First-principles data

Calculations on an antiparallel bilayer of boron phosphide on MoS2 in AbA Cb stacking (stacking notation starts at the bottom, capitals mark anions, common in-plane lattice imposed on the layers) with optB86b-vdW (remark: not checked against measurements; sensitive to the choice of valence shells) yield an energy relative to AbA Ba stacking of -28.34 meV per unit cell and a van der Waals gap (distance between facing atomic planes) of 3.263 angstrom.
With HSE06-D3(BJ) on r²SCAN+rVV10 geometries, we obtain for an antiparallel bilayer of boron phosphide on WS2 midway between AbA Ba and AbA Cb stacking (stacking notation starts at the bottom, capitals mark anions, common in-plane lattice imposed on the layers) (remark: not checked against measurements; sensitive to the layer spacing, which this method didn't relax) an energy relative to AbA Ba stacking of -6.43 meV per unit cell.